Calculated properties

Q: What does DFT (r2SCAN) give for an O vacancy filled by one H in amorphous InGaZnO4 (remark: a learned potential made the glass; not checked against measurements)?
A: The standard deviation over sites of the reaction energy per H of filling the vacancy from H2 gas (charge 0 when empty and +1 when filled, Fermi level at the conduction band minimum) is 0.32 eV and the standard deviation over sites of the reaction energy per H of filling the vacancy from H2 gas (charge +2 when empty and +1 when filled, Fermi level at the conduction band minimum) is 0.42 eV.

Task: estimate the DD-PBE0 result for two H trapped at one O vacancy in amorphous In–Ga–Zn–O with an In:Ga:Zn cation ratio of 2:1:1 (remark: a learned potential made the glass; not checked against measurements).
Answer: standard deviation over sites of the reaction energy per H of filling the vacancy from H2 gas (charge 0 when empty and 0 when filled, Fermi level at the conduction band minimum) 0.18 eV and standard deviation over sites of the reaction energy per H of filling the vacancy from H2 gas (charge +2 when empty and 0 when filled, Fermi level at the conduction band minimum) 0.28 eV

Q: What does DFT (r2SCAN) give for a single H substituting for one O in amorphous In–Zn oxide of composition In:Zn = 1:2 (remark: a learned potential made the glass; not checked against measurements)?
A: The standard deviation over sites of the reaction energy per H of filling the vacancy from H2 gas (charge 0 when empty and +1 when filled, Fermi level at the conduction band minimum) is 0.33 eV and the standard deviation over sites of the reaction energy per H of filling the vacancy from H2 gas (charge +2 when empty and +1 when filled, Fermi level at the conduction band minimum) is 0.39 eV.

Task: estimate the HISS result for an O vacancy holding one H in amorphous In-Ga oxide (In:Ga = 1:1) (remark: a learned potential made the glass; not checked against measurements).
Answer: standard deviation over sites of the reaction energy per H of filling the vacancy from H2 gas (charge 0 when empty and +1 when filled, Fermi level at the conduction band minimum) 0.46 eV and standard deviation over sites of the reaction energy per H of filling the vacancy from H2 gas (charge +2 when empty and +1 when filled, Fermi level at the conduction band minimum) 0.58 eV

Q: What does DD-PBE0 give for a V_O+2H complex in a-InGaO (In:Ga = 2:1) (remark: a learned potential made the glass; not checked against measurements; only 4 of 8 sites gave a value)?
A: The standard deviation over sites of the reaction energy per H of filling the vacancy from H2 gas (charge 0 when empty and 0 when filled, Fermi level at the conduction band minimum) is 0.21 eV and the standard deviation over sites of the reaction energy per H of filling the vacancy from H2 gas (charge +2 when empty and 0 when filled, Fermi level at the conduction band minimum) is 0.19 eV.

Q: What does DFT (r2SCAN) give for a single H substituting for one O in amorphous Ga–Zn oxide of composition Ga:Zn = 5:1 (remark: a learned potential made the glass; not checked against measurements)?
A: The standard deviation over sites of the reaction energy per H of filling the vacancy from H2 gas (charge 0 when empty and +1 when filled, Fermi level at the conduction band minimum) is 0.45 eV and the standard deviation over sites of the reaction energy per H of filling the vacancy from H2 gas (charge +2 when empty and +1 when filled, Fermi level at the conduction band minimum) is 0.62 eV.

Q: What does HISS give for an O vacancy holding two H in amorphous In-Zn oxide (In:Zn = 1:5) (remark: a learned potential made the glass; not checked against measurements)?
A: The standard deviation over sites of the reaction energy per H of filling the vacancy from H2 gas (charge 0 when empty and 0 when filled, Fermi level at the conduction band minimum) is 0.18 eV and the standard deviation over sites of the reaction energy per H of filling the vacancy from H2 gas (charge +2 when empty and 0 when filled, Fermi level at the conduction band minimum) is 0.20 eV.

Task: estimate the DFT (r2SCAN) result for a V_O+2H complex in a-InZnO (In:Zn = 5:1) (remark: a learned potential made the glass; not checked against measurements).
Answer: standard deviation over sites of the reaction energy per H of filling the vacancy from H2 gas (charge +2 when empty and 0 when filled, Fermi level at the conduction band minimum) 0.25 eV and standard deviation over sites of the reaction energy per H of filling the vacancy from H2 gas (charge 0 when empty and 0 when filled, Fermi level at the conduction band minimum) 0.51 eV

Q: What does HSE06 (relaxed in HSE06) give for two H trapped at one O vacancy in amorphous In–Ga–Zn–O with an In:Ga:Zn cation ratio of 1:1:2 (remark: a learned potential made the glass; not checked against measurements)?
A: The standard deviation over sites of the reaction energy per H of filling the vacancy from H2 gas (charge 0 when empty and 0 when filled, Fermi level at the conduction band minimum) is 0.18 eV and the standard deviation over sites of the reaction energy per H of filling the vacancy from H2 gas (charge +2 when empty and 0 when filled, Fermi level at the conduction band minimum) is 0.24 eV.

Q: What does DD-PBE0 give for two H trapped at one O vacancy in amorphous In–Ga–Zn–O with an In:Ga:Zn cation ratio of 1:3:2 (remark: a learned potential made the glass; not checked against measurements)?
A: The standard deviation over sites of the reaction energy per H of filling the vacancy from H2 gas (charge 0 when empty and 0 when filled, Fermi level at the conduction band minimum) is 0.08 eV and the standard deviation over sites of the reaction energy per H of filling the vacancy from H2 gas (charge +2 when empty and 0 when filled, Fermi level at the conduction band minimum) is 0.31 eV.

Task: estimate the DD-PBE0 result for a single H substituting for one O in amorphous Ga–Zn oxide of composition Ga:Zn = 1:2 (remark: a learned potential made the glass; not checked against measurements).
Answer: standard deviation over sites of the reaction energy per H of filling the vacancy from H2 gas (charge 0 when empty and +1 when filled, Fermi level at the conduction band minimum) 0.28 eV and standard deviation over sites of the reaction energy per H of filling the vacancy from H2 gas (charge +2 when empty and +1 when filled, Fermi level at the conduction band minimum) 0.39 eV

Q: What does hybrid DFT (HSE06) give for an O vacancy holding two H in amorphous Ga2O3 (remark: a learned potential made the glass; not checked against measurements)?
A: The standard deviation over sites of the reaction energy per H of filling the vacancy from H2 gas (charge 0 when empty and 0 when filled, Fermi level at the conduction band minimum) is 0.07 eV and the standard deviation over sites of the reaction energy per H of filling the vacancy from H2 gas (charge +2 when empty and 0 when filled, Fermi level at the conduction band minimum) is 0.40 eV.

Task: estimate the HSE06 (relaxed in HSE06) result for an O vacancy holding two H in amorphous In2O3 (remark: a learned potential made the glass; not checked against measurements).
Answer: standard deviation over sites of the reaction energy per H of filling the vacancy from H2 gas (charge +2 when empty and 0 when filled, Fermi level at the conduction band minimum) 0.24 eV

Q: What does HISS give for a single H substituting for one O in amorphous Ga–Zn oxide of composition Ga:Zn = 1:5 (remark: a learned potential made the glass; not checked against measurements)?
A: The standard deviation over sites of the reaction energy per H of filling the vacancy from H2 gas (charge 0 when empty and +1 when filled, Fermi level at the conduction band minimum) is 0.28 eV and the standard deviation over sites of the reaction energy per H of filling the vacancy from H2 gas (charge +2 when empty and +1 when filled, Fermi level at the conduction band minimum) is 0.55 eV.

Task: estimate the HISS result for two H trapped at one O vacancy in amorphous In–Ga–Zn–O with an In:Ga:Zn cation ratio of 2:1:3 (remark: a learned potential made the glass; not checked against measurements).
Answer: standard deviation over sites of the reaction energy per H of filling the vacancy from H2 gas (charge 0 when empty and 0 when filled, Fermi level at the conduction band minimum) 0.35 eV and standard deviation over sites of the reaction energy per H of filling the vacancy from H2 gas (charge +2 when empty and 0 when filled, Fermi level at the conduction band minimum) 0.24 eV

Task: estimate the DFT (r2SCAN) result for one H substituting for O in amorphous In-Ga-Zn oxide (In:Ga:Zn = 5:1:6) (remark: a learned potential made the glass; not checked against measurements).
Answer: standard deviation over sites of the reaction energy per H of filling the vacancy from H2 gas (charge 0 when empty and +1 when filled, Fermi level at the conduction band minimum) 0.31 eV and standard deviation over sites of the reaction energy per H of filling the vacancy from H2 gas (charge +2 when empty and +1 when filled, Fermi level at the conduction band minimum) 0.45 eV

Task: estimate the HSE06 (relaxed in HSE06) result for an O vacancy holding two H in amorphous In-Ga oxide (In:Ga = 1:2) (remark: a learned potential made the glass; not checked against measurements).
Answer: standard deviation over sites of the reaction energy per H of filling the vacancy from H2 gas (charge 0 when empty and 0 when filled, Fermi level at the conduction band minimum) 0.14 eV and standard deviation over sites of the reaction energy per H of filling the vacancy from H2 gas (charge +2 when empty and 0 when filled, Fermi level at the conduction band minimum) 0.50 eV

Q: What does DFT (r2SCAN) give for a single H substituting for one O in amorphous In–Zn oxide of composition In:Zn = 2:1 (remark: a learned potential made the glass; not checked against measurements)?
A: The standard deviation over sites of the reaction energy per H of filling the vacancy from H2 gas (charge 0 when empty and +1 when filled, Fermi level at the conduction band minimum) is 0.45 eV and the standard deviation over sites of the reaction energy per H of filling the vacancy from H2 gas (charge +2 when empty and +1 when filled, Fermi level at the conduction band minimum) is 0.51 eV.

Q: What does HISS give for an O vacancy holding two H in amorphous In-Ga oxide (In:Ga = 1:5) (remark: a learned potential made the glass; not checked against measurements)?
A: The standard deviation over sites of the reaction energy per H of filling the vacancy from H2 gas (charge 0 when empty and 0 when filled, Fermi level at the conduction band minimum) is 0.13 eV and the standard deviation over sites of the reaction energy per H of filling the vacancy from H2 gas (charge +2 when empty and 0 when filled, Fermi level at the conduction band minimum) is 0.39 eV.

Task: estimate the hybrid DFT (HSE06) result for one H substituting for O in amorphous In-Ga-Zn oxide (In:Ga:Zn = 3:1:1) (remark: a learned potential made the glass; not checked against measurements).
Answer: standard deviation over sites of the reaction energy per H of filling the vacancy from H2 gas (charge 0 when empty and +1 when filled, Fermi level at the conduction band minimum) 0.42 eV and standard deviation over sites of the reaction energy per H of filling the vacancy from H2 gas (charge +2 when empty and +1 when filled, Fermi level at the conduction band minimum) 0.42 eV